Calculated properties

r2SCAN-D4//ωB97X-D3(BJ) gives the gas-phase dissociative electron attachment e⁻ + BCl3(OMe2) → BCl2(OMe2)⁻ (as loosely held pieces) + Cl (remark: not checked against measurements) a thermochemical threshold at 0 K of 2.39 eV.
r2SCAN+rVV10 gives ZrCp(NMe2)3 adsorbed on α-cristobalite SiO2(101) with 4.9 Si-CH3 per nm² (coverage 0.61 per nm², intact) a Q_Bader(adsorbate), net of 0.02 e and a shift in the local vacuum level above the surface upon adsorption of -0.02 eV.
rev-vdW-DF2 predicts that molecularly adsorbed 1,3-cyclohexadiene on Ru (10-11) (1.59 nm² cell, chd: 1,3-cyclohexadiene) (remark: not checked against measurements; lies above a mixture of thinner and denser layers in rev-vdW-DF2) has a ΔE_ads per adsorbate (mean, 3.2 nm^-2, negative = exothermic) of -2.02 eV.
HSE06-D3(BJ)//r2SCAN+rVV10 gives an inhibitor layer of acetic acid (bound by AcOH + H* → C2H3O2* + H2) on Si(100)-(2×1), with one H on each dimer atom (1.18 nm² cell) (remark: r2SCAN+rVV10 missed its lab check on layers' densities and losses; this layer may not form) a differential adsorption reaction energy per molecule, 0 → 0.8 molecules/nm² (negative = exothermic) of -0.61 eV, a differential adsorption reaction energy per molecule, 0.8 → 1.7 molecules/nm² (negative = exothermic) of -0.64 eV, a differential adsorption reaction energy per molecule, 1.7 → 2.5 molecules/nm² (negative = exothermic) of -0.66 eV, a differential adsorption reaction energy per molecule, 2.5 → 3.4 molecules/nm² (negative = exothermic) of -0.68 eV, a differential adsorption reaction energy per molecule, 3.4 → 4.2 molecules/nm² (negative = exothermic) of -0.57 eV and a differential adsorption reaction energy per molecule, 4.2 → 5.1 molecules/nm² (negative = exothermic) of -0.63 eV.
PBE0-D3(BJ) gives the gas-phase reaction Zr(NMe2)3 → Zr(NMe2)2 + NMe2 a Zr-N bond distance to the departing ligand in the reactant complex of 2.038 Å, a cumulative Wiberg-Mayer bond order of the leaving ligand to the remaining fragment of 1.01, an inverse compliance constant of the breaking bond of 280 N/m, a total Bader charge of the departing ligand in the reactant complex of -0.61 e and a De (frozen fragment geometries) of 396 kJ/mol.
HSE06 gives (Ca, Nb)-codoped w-GaN with Ca on 4.17% and Nb on 2.08% of cation sites (stress-free, Ga45Ca2NbN48 SQS supercell, one configuration, monodomain) (remark: not checked against measurements) a stiffness tensor element c11 of 337 GPa, a stiffness tensor element c12 of 130 GPa, a stiffness tensor element c13 of 102 GPa, a stiffness tensor element c33 of 355 GPa and a stiffness tensor element c44 of 91 GPa.
HSE06 on r2SCAN+rVV10 geometries gives antipolar orthorhombic (Pbca) Hf0.5Zr0.5O2 with Sr on 6.25% of the cation sites and compensating vacancies on 3.12% of the O sites (stress-free, one quasi-random Hf15Zr15Sr2O62 cell) (remark: not checked against measurements) a calculated electronic band gap (counting any defect levels) of 5.5 eV.
r2SCAN predicts that wurtzite GaN with Ca on 8.33% of the cation sites and Hf on 8.33% of the cation sites ((0001) film at +2% biaxial strain, one quasi-random Ga40Ca4Hf4N48 cell) (remark: not checked against measurements) has an a lattice parameter of 3.335 Å and a c lattice parameter of 5.161 Å.